| crystal | symmetry | system | theory | remark | result |
|---|---|---|---|---|---|
| homogeneous gas reaction in which SiCl4 and SiH2I2 swap ligands to yield SiCl3I and SiH2ClI | - | - | CCSD(T)//ωB97X-D3(BJ) | not checked against measurements | H(products) − H(reactants) at 298 K 6.9 kJ mol⁻¹ |
| Al(acac) adsorbed on Mo(321) | - | acac: acetylacetonate | optB88-vdW//rev-vdW-DF2 | the same calculation in rev-vdW-DF2 missed its lab check | reaction energy to form it from solid aluminum and gaseous CH4, H2O and H2 0.56 eV |
| trigonal Pd2Al3 | P-3m1 | native Al interstitial (Al_i) | r2SCAN | not checked against measurements | effective E_f of the defect in stoichiometric material at 300 °C 0.62 eV |
| aqueous conversion of [Hf(C6H5O2)(OH)(H2O)5]²⁺ (dodecahedral, singlet, ligand bound by 1 phenolic O and 1 phenolic OH, protonated at coordinated phenolic O) to [Hf(C6H4O2)(H2O)5]²⁺ (capped trigonal prismatic, singlet, ligand bound by 2 phenolic O) | - | balanced by liquid water; ligand, in any protonation state: catecholate | ωB97M-V/SMD//B3LYP-D4 with no outer waters | not checked against measurements | standard Gibbs free energy change at 25 °C -8.2 kJ mol⁻¹ |
| low-density a-InGaZnO4 (ρ = 4.75 g/cm³) | - | O atom (bonded to 4 Zn at 1.94 to 2.05 Å), pristine, quenched model 4 | r²SCAN with semicore states | such values missed their lab check; a learned potential made the glass | ¹⁷O NMR quadrupolar coupling parameter C_Q -2.43 MHz |
| bare W(110) | - | F atom (bonded to 3 W of the surface; one of 2 alike) of reacted NF3 (split into N (on W) and 3 × F (on W)), coverage 0.88 per nm² | r²SCAN ΔSCF on r²SCAN+rVV10 geometries | not checked against measurements; other products may be lower | F 1s core-level shift (CLS) from F bound to N in gas-phase NF3 after conversion to the vacuum scale by adding the adsorbate-free surface's work function -4.86 eV; ΔBE_initial(F 1s) vs. F bonded to N in NF3(g), with Φ of the adsorbate-free surface added -0.99 eV; final-state effect on the F 1s core-electron binding energy shift from F bonded to N in gaseous NF3, with energy scales aligned by adding the adsorbate-free surface's work function -3.87 eV |
| cubic HfN | Fm-3m | randomly placed H atoms on N sites, concentration 24% on the nitrogen sublattice, 12.0 per 100 sites overall | PBEsol | - | theoretical density 13.9 g/cm^3; volumetric strain with respect to the ideal crystal with an equal number of sites (error bar of at least 0.5 percentage points) -0.1 % |
| gaseous SiMe3(OtBu)⁺ | - | doublet, cation of: (tert-butoxy)trimethylsilane | ωB97X-D3(BJ) | - | max. bond angle C-Si-O 121 ° |
| gas-phase dissociative ionization e⁻ + Mo(CO)(PMe3) → Mo(CO)⁺ + PMe3 + 2 e⁻ | - | - | r²SCAN-D4//ωB97X-D3(BJ) | not checked against measurements | thermochemical reaction threshold ΔE(0 K) 8.32 eV |
| gas-phase ion-pair formation e⁻ + SiCl(OMe) → SiCl⁺ + OCH3⁻ + e⁻ | - | - | r²SCAN-D4//ωB97X-D3(BJ) | not checked against measurements | thermochemical reaction threshold ΔE(0 K) 10.64 eV |
| HF-assisted H2O2 oxidation of the Si-Si bond of the Si model cluster Si(SiH3)2(OH)-SiH3 in aqueous solution | - | concerted oxidation pathway, 3 extra explicit waters, 1 mol L⁻¹ pre-associated etchant | ωB97M-V/C-PCM//B3LYP-D4 | this method missed its lab check; the change with temperature is unreliable | log10 of the Eyring rate constant per bond (s⁻¹) at 80 °C and 1 M preassociated etchant -4.9 |
| Si2H6 adsorbed on Si(100)-(2×1), with one F on each dimer atom | - | coverage 0.85 per nm², intact | r²SCAN+rVV10 | at best metastable, as a reacted form is lower in r2SCAN+rVV10 | VL shift upon adsorption -0.16 eV |
| hydroxylated α-cristobalite SiO2(101) with 4.9 single silanols per nm² | - | etch step (*NH)2(*O)SiF + HF(g) + H2O(g) → (*NH)(*O)SiF2···*NH2 + H2O(g) (HF adding across the Si-N back bond, with H2O as the proton's relay; NH in place of two of the site's O neighbours), 1.63 nm² surface cell | HSE06-D3(BJ)//r²SCAN+rVV10 | not checked against measurements; a better way to the gas may need less | product desorption energy 0.54 eV |
| one Cu atom on a free-standing 1H-WS2 monolayer with a top-bottom S vacancy pair at the closest possible separation | - | - | HSE06+rVV10 on r²SCAN+rVV10 geometries | the same calculation in r2SCAN+rVV10 missed its lab check | E_bind at the most favourable binding site, free-atom reference, positive when bound 2.69 eV; energy of the transition state for crossing the sheet, with the free atom as zero 1.28 eV; energy at the most stable site relative to an adatom on the pristine sheet -1.73 eV; relative energy of the pass-through transition state (zero: adatom on pristine sheet) 2.24 eV |
| ring scission on Rh(111) (*cyclo[SiSiSi] → *SiSiSi) | - | - | rev-vdW-DF2 | not checked against measurements; an adsorbate's atoms are at most weakly bonded to each other | reaction energy E_rxn, non-interacting separate adsorbates 0.06 eV |
| 4H-SiC | - | substitutional Cd on the Si site (Cd_Si), Si_h site, net magnetic moment 3 μB when the charge is +1 and 2 μB when it is 0 | HSE06 | such energies were too low in their lab check | Eem for electron capture at q = +1 (vertical, if radiative) 2.38 eV; vertical absorption energy for exciting an electron from the defect at charge 0 to the conduction band 2.94 eV; vertical luminescence energy for valence-band hole capture, initial defect charge 0 0.20 eV; optical ionization energy (vertical) for hole detrapping from charge +1 0.76 eV |
| bixbyite In2O3 | Ia-3 | N on O's site, neutral, 1 unpaired electron, 1e20 defects/cm³ | r²SCAN + T-matrix and Boltzmann transport | this method missed its lab check; leaves out scattering by the defect's spin or reorientation | suppression of the phonon thermal conductivity at 300 K 5.9 %; Δ(1/κ) at 300 K 4.7 m K/kW |
| gaseous MgBr(OH) | - | name: bromo(hydroxo)magnesium | ωB97X-D3(BJ) | - | vibrational zero-point energy 0.356 eV; lowest vibrational frequency in the harmonic approximation 82 cm-1; highest harmonic frequency 4090 cm-1 |
| the gas-phase dissociation CF3OCHF2 → CHF2O + CF3 | - | parent molecule: difluoromethyl trifluoromethyl ether | PBE0-D3(BJ)//ωB97X-D3(BJ) | not checked against measurements | BDE(0 K) 4.21 eV |
| ZrO2 (polar orthorhombic Pca2₁) doped with Pb on 3.12% of the cation sublattice and charge-balanced by vacancies on 1.56% of O sites | - | zero stress, one Zr31PbO63 SQS supercell, best unconstrained minimum-energy path found for switching 32 f.u. | PBEsol | not checked against measurements | polarization reversal barrier 37.3 meV per formula unit |
| pristine RuAl (110) facet | - | F atom (bonded to Al and Ru of the surface) of reacted SiF4 (split into F3Si (on Ru) and F (on Al and Ru)), θ = 1.00 nm⁻² | PBEsol ΔSCF on r²SCAN+rVV10 geometries | not checked against measurements; other products may be lower | F 1s core-level shift (CLS) from F bound to Si in gas-phase SiF4 after conversion to the vacuum scale by adding the adsorbate-free surface's work function -5.43 eV |
| lone Hf atom on a substrate-free h-BN monolayer having a divacancy | - | - | HSE06+rVV10 on r²SCAN+rVV10 geometries | the same calculation in r2SCAN+rVV10 missed its lab check | E_bind at the most favourable binding site, free-atom reference, positive when bound 9.77 eV; energy of the transition state for crossing the sheet, with the free atom as zero -8.64 eV; energy at the most stable site relative to an adatom on the pristine sheet -8.99 eV; relative energy of the pass-through transition state (zero: adatom on pristine sheet) -7.86 eV |
| the aqueous cleavage of the Si-Si bond of Si(SiH3)(OH)2-SiH3 (a cluster model of silicon) by OH⁻ with N(CH3)4⁺ | - | 3 further explicit waters, etchant at 1 mol/L, its parts already together, associative path | r²SCAN-D4/SMD//B3LYP-D4 | this method missed its lab check; the change with temperature is unreliable | log10 of the Eyring rate constant per bond (s⁻¹) at 80 °C and 1 M preassociated etchant 4.0 |
| amorphous form of Ga2O3 | - | O atom (neighbours Ga at 1.88 Å (which has 4 O), Ga at 1.91 Å (5 O), Ga at 2.01 Å (5 O); 2.56 Å from the defect) at an O vacancy (charge +1; the missing O was bonded to 3 Ga; nearest metals Ga at 1.7 Å, Ga at 2.0 Å, Ga at 2.8 Å, Ga at 3.1 Å and Ga at 3.4 Å) | r2SCAN | a learned potential made the glass; it may ionize in a larger cell; this form is never the stable one in HSE06 | local s spin magnetization inside the PAW sphere 0.021 electrons; p contribution to the atom's net spin in its projector augmented-wave (PAW) sphere 0.051 electrons |
| hydroxylated MgO(111), with 13.1 bridging OH per nm² | - | surface O atom (bonded to 2 H and 3 Mg; donating an H bond to Cl, donating 2 H bonds to O; 0.2 Å above the adsorbate-free surface's top heavy atom) beside reacted HCl (split into Cl (with no bond to the surface) and H (on O)), coverage 1.09 per nm² | PBEsol ΔSCF on r²SCAN+rVV10 geometries | its lab check passed, but had no case like this; other products may be lower | oxygen 1s ionisation energy referred to the adsorbate-free surface's vacuum level after calibration against a single measured line 535.94 eV; O 1s CLS relative to the substrate component 3.58 eV |
| CH2CH(ads) on RhAl(110) with Al/Rh termination | - | - | rev-vdW-DF2 | - | shortest C–Rh bond length between adsorbate and surface 2.09 angstrom; shortest C–Al bond length between adsorbate and surface 2.29 angstrom; maximum C–H bond distance in the adsorbate 1.12 angstrom; intramolecular C–C bond length of the adsorbed species 1.42 angstrom |
| hexagonal MoC | P-6m2 | vacancy-mediated migration of Co, replacing molybdenum, with a molybdenum-site vacancy as its partner | PBEsol on r²SCAN geometries | - | magnetic moment of Co at the transition state 0.0 Bohr magnetons |
| monoclinic HfO2 | P2_1/c | monoclinic baddeleyite phase, a < b < c, β = 100°, [10-1] tension, all other stress components relaxed | r2SCAN | - | lateral strain ε_lat normal to the plane containing the load axis and [010] at 1% longitudinal tensile strain -0.1 %; lateral strain ε_lat normal to the plane containing the load axis and [010] at 2.5% longitudinal tensile strain -0.5 %; lateral strain ε_lat normal to the plane containing the load axis and [010] at 5% longitudinal tensile strain -1.2 %; lateral strain ε_lat normal to the plane containing the load axis and [010] at 7.5% longitudinal tensile strain -2.0 %; lateral strain ε_lat normal to the plane containing the load axis and [010] at 8.8% longitudinal tensile strain -2.4 %; lateral strain ε_lat normal to the plane containing the load axis and [010] at 10% longitudinal tensile strain -2.9 % |
| the gas-phase ion-pair formation e⁻ + ZnEt(NCO) → Zn(NCO)⁻ + C2H5⁺ + e⁻ | - | - | B2GP-PLYP-D3(BJ)//ωB97X-D3(BJ) | not checked against measurements | thermochemical reaction threshold ΔE(0 K) 8.89 eV |
| cyclopentadienyl (Cp) adlayer on Ni/Si-terminated NiSi(111) | - | surface cell area 1.54 nm² | r²SCAN+rVV10//rev-vdW-DF2 | not checked against measurements; the surface itself rearranges | mean formation energy per adsorbate at 3.9 per nm², against CH4(g) and H2(g) 5.51 eV |
| gaseous Ti(vinyl)(OMe)3⁺ | - | doublet, cation of: trimethoxo(vinyl)titanium | ωB97X-D3(BJ) | - | Ti partial atomic charge (Hirshfeld) 0.69 e; q_Hirshfeld(vinyl) 0.41 e; Hirshfeld charge per OMe ligand -0.03 e; Hirshfeld atomic spin population of titanium 0.06; Hirshfeld spin on the vinyl (C2H3) fragment 0.89; spin population on each methoxido ligand from Hirshfeld analysis 0.01 |
| gas-phase dissociation TiCl2(NEtMe)⁻ → TiCl(NEtMe)⁻ (rearranged) + Cl | - | - | ωB97M-V//ωB97X-D3(BJ) | not checked against measurements | ΔE_diss(0 K) 5.39 eV |